formula	symmetry	method	mixing energy relative to BiSb3Se2Te4 and BiSb3Se2S4 in the Cm structure [meV per atom]
BiSSb3Se2Te3	Cm, No. 8	PBE+D3(BJ)	12.30
BiS2Sb3Se2Te2	Cm, No. 8	PBE+D4	32.05